Simulation summary

1. orthorhombic ZrI2Br [Amm2]: HSEsol calculated band gap 0.82 eV
2. tetragonal LiMn2AsS [P4mm]: HSE06 calculated band gap 1.42 eV